FeNi$_{31}$ (I4/mmm)
functional: r²SCAN
volume: 10.6 Å³/atom

NbFeAl (Amm2)
functional: r²SCAN
incompressibility: 160 GPa

K2SiSe3 (P-1)
functional: r²SCAN+rVV10
net magnetization: 0.00 μ_B/atom

BaAgIn$_4$ (Cmcm)
functional: r²SCAN
incompressibility: 44 GPa